First-principles data

## CoBe2 (P6/mmm), no spin
DFT (r2SCAN) results
density: 5.13 g/cm³
cohesive energy: 4.28 eV/atom
states at Fermi level: 0.419 per eV per atom

## KH2PO4 (Fdd2)
DFT (r2SCAN) results
density: 2.33 g/cm³
energy above competing phases: -23 meV/atom
cohesive energy: 4.50 eV/atom
measured: KH2PO4 (tetragonal, I-42d): density = 2.338 g/cm³ (single crystal)

## Nb2VO5 (Cc)
r2SCAN+U results
density: 5.62 g/cm³
energy above competing phases: 57 meV/atom

## monoclinic MgNb2RuSe6 (C2/m)
r2SCAN+rVV10 results
density: 6.11 g/cm³
energy above competing phases: 95 meV/atom
cohesive energy: 4.74 eV/atom

## Ru3Pt3Ga (P63/m)
DFT (r2SCAN) results
density: 15.79 g/cm³
energy above competing phases: 129 meV/atom
cohesive energy: 5.68 eV/atom
states at Fermi level: 0.91 per eV per atom

## monoclinic Co2Al2S5 (Pm)
r2SCAN+rVV10 results
density: 3.25 g/cm³
energy above competing phases: 24 meV/atom
cohesive energy: 4.56 eV/atom

## triclinic ScZr3N5 (P-1)
DFT (r2SCAN) results
density: 5.45 g/cm³
energy above competing phases: 27 meV/atom
cohesive energy: 6.87 eV/atom

## orthorhombic Sm16AsS15 (Pmmm)
DFT (r2SCAN) results
density: 6.70 g/cm³
energy above competing phases: -1 meV/atom
states at Fermi level: 0.47 per eV per atom